First-principles data

PET-OMAD-S (machine-learned potential) predicts that La<sub>3</sub>Ba [P4/mmm] (remark: doubtful: it relaxed to a cell whose proportions differ from the given one's by over 8%) has a shear modulus (Hill average) of 5.86 GPa, a Young's modulus (Hill average) of 15.64 GPa, an elastic constant C11 of 26.16 GPa, an elastic constant C12 of 9.70 GPa, an elastic constant C13 of 12.60 GPa and an elastic constant C33 of 19.98 GPa.